DFT results

α-cristobalite SiO2(101) with 4.9 single silanols per nm², band of the bend of OH bonded to Si (mixed with the Si-O stretch of OH bonded to Si; motion of the slab's own bonds; the higher in wavenumber of 2 such; 2 modes per cell) at the reacting site after the step O-SiMe3* + AlCl3 → O-AlCl2* + SiMe3Cl (earlier: SiMe3(NMe2) binds at O-H and loses NMe2 as HNMe2), 1.6 nm² cell by GGA-PBEsol (remark: not checked against measurements; the product may have lower forms; rough, from few k-points) => infrared intensity (per cell, summed over both in-plane directions) 310 km/mol
β-Si3N4(0001) functionalized with NH2 at 6.0/nm² and NH at 6.0/nm², band of the antisymmetric Si-C stretch of CH3 bonded to Si (mixed with the rock of CH3 bonded to Si; skeletal bend at Si bonded to two C, Cl and N; one mode per cell) at the reacting site after the step N-H* + SiMe3Cl → N-SiMe2Cl* + CH4, 1.5 nm² per periodic cell by r2SCAN+rVV10 (remark: not checked against measurements; the product may have lower forms) => infrared intensity (per cell, field normal to the surface) 1.7 km/mol